DFT results

[DFT-PBEsol] Ba3Sr4 [I4/mmm]: bulk modulus = 11 GPa
[PET-OMat-S (machine-learned potential)] CrRu2(10-10) surface [P63/mmc], 10.7 Å thick film: surface energy = 2.6 J/m²